First-principles data

Within optB88-vdW, ThSiSe (space group I4/mmm) ([110], [001] shear strain component = +1.5%) is found to have a density of states within about 0.2 eV of the Fermi energy of 0.170 states/eV per atom.
Within r²SCAN+rVV10, YbPd2Si2 (space group I4/mmm) (remark: doubtful: the average over energy may be far from the value at the Fermi level itself, and can even change the other way) is found to have a density of states within about 0.2 eV of the Fermi energy of 1.574 states/eV per atom.
Na2MoBr6 (space group R-3) was studied in rVV10, where its density of states within about 0.2 eV of the Fermi energy equals 0.604 states/eV per atom, its DOS spin polarization near EF equals 100 %, its G_Hill equals 8.58 GPa, its VRH Young's modulus equals 22.24 GPa, its C11 equals 33.02 GPa and its C12 equals 14.46 GPa.
Ti2NbBi (space group P4/mmm) was studied in WC, where its density of states within about 0.2 eV of the Fermi energy equals 0.805 states/eV per atom and its Fermi-surface average of vF equals 3.153 10⁵ m/s.
Within HSE06, AlZr3Ti2 (space group P4/mmm) is found to have a density of states within about 0.2 eV of the Fermi energy of 0.991 states/eV per atom, a G_Hill of 39.60 GPa, a VRH Young's modulus of 105.4 GPa, a C11 of 167.3 GPa, a C12 of 42.11 GPa and a C13 of 96.63 GPa.
Within HSE06+D3(BJ), Hf2ZrSeTe5 (space group P3m1) (at 8 GPa) is found to have a density of states within about 0.2 eV of the Fermi energy of 0.230 states/eV per atom.
Within PBEsol, Li2In (space group Cmcm) is found to have a density of states within about 0.2 eV of the Fermi energy of 0.272 states/eV per atom, an intraband plasma frequency ωp (isotropic average) of 5.469 eV and an orientation-averaged ρλ product of 14.71 10⁻¹⁶ Ω m².
Within PBEsol, ZrTiSi4 (space group C2/m) is found to have a density of states within about 0.2 eV of the Fermi energy of 0.620 states/eV per atom, an intraband plasma frequency ωp (isotropic average) of 5.367 eV and an orientation-averaged ρλ product of 10.73 10⁻¹⁶ Ω m².
Within mBEEF, Nb2Mn3Si (space group R-3m) is found to have a density of states within about 0.2 eV of the Fermi energy of 0.857 states/eV per atom, a DOS spin polarization near EF of -14.70 % and a largest local magnetic moment (spin contribution) of 1.988 μ_B.
Within r2SCAN, WPt2Ni (space group I-4m2) is found to have a density of states within about 0.2 eV of the Fermi energy of 0.612 states/eV per atom, a Fermi-surface average of vF of 4.191 10⁵ m/s, an intraband plasma frequency ωp (isotropic average) of 4.841 eV, a Drude ħω_p (ab-plane component) of 5.492 eV, a Drude plasma frequency for light polarized along c of 3.159 eV and an orientation-averaged ρλ product of 10.40 10⁻¹⁶ Ω m².
Within PBEsol, GaAl3N2As2 (space group P3m1) (constrained to the GaAl3N2P2 lattice) is found to have a density of states within about 0.2 eV of the Fermi energy of 0.108 states/eV per atom.
Ga2N (space group R-3m) was studied in PBEsol, where its density of states within about 0.2 eV of the Fermi energy equals 0.191 states/eV per atom.
MoPt3 (space group Pmmn) was studied in LDA, where its density of states within about 0.2 eV of the Fermi energy equals 0.707 states/eV per atom.
Within r2SCAN, TiTa2C2 (space group Immm) is found to have a density of states within about 0.2 eV of the Fermi energy of 0.431 states/eV per atom, an intraband plasma frequency ωp (isotropic average) of 4.549 eV and an orientation-averaged ρλ product of 12.42 10⁻¹⁶ Ω m².
Within MS-PBEl, Mg3ZrAu4 (space group Im-3m) is found to have a density of states within about 0.2 eV of the Fermi energy of 0.559 states/eV per atom.
Within rev-vdW-DF2, KAg2SbSe4 (space group I-42m) is found to have a density of states within about 0.2 eV of the Fermi energy of 0.045 states/eV per atom.
Pb2Ge3C (space group Imm2) (constrained to the Sn2Ge3C lattice) was studied in HSE06 (remark: doubtful), where its density of states within about 0.2 eV of the Fermi energy equals 0.076 states/eV per atom.
Within TM, CuPt (space group P4/nmm) is found to have a density of states within about 0.2 eV of the Fermi energy of 0.786 states/eV per atom and a Fermi-surface average of vF of 4.404 10⁵ m/s.
Within r²SCAN+rVV10, Mg3Ir2Cu (space group Cmmm) is found to have a density of states within about 0.2 eV of the Fermi energy of 0.222 states/eV per atom.
Within rVV10, Sc2In2N (space group R-3m) is found to have a density of states within about 0.2 eV of the Fermi energy of 0.592 states/eV per atom.
Within LDA, HfGeTe (space group P4/nmm) is found to have a density of states within about 0.2 eV of the Fermi energy of 0.209 states/eV per atom.
Within r2SCAN, TiWZn4 (space group P4/mmm) is found to have a density of states within about 0.2 eV of the Fermi energy of 0.349 states/eV per atom, an intraband plasma frequency ωp (isotropic average) of 4.486 eV, a Drude ħω_p (ab-plane component) of 5.143 eV, a Drude plasma frequency for light polarized along c of 2.734 eV, an orientation-averaged ρλ product of 15.87 10⁻¹⁶ Ω m² and a ρ0λ within the basal plane of 12.17 10⁻¹⁶ Ω m².
Sr2BiH2 (space group I4/mmm) was studied in r2SCAN, where its density of states within about 0.2 eV of the Fermi energy equals 0.151 states/eV per atom.
Zr2AgIn (space group Cmmm) (constrained to the Zr2ZnIn lattice) was studied in revTPSS, where its density of states within about 0.2 eV of the Fermi energy equals 0.967 states/eV per atom and its Fermi-surface average of vF equals 3.921 10⁵ m/s.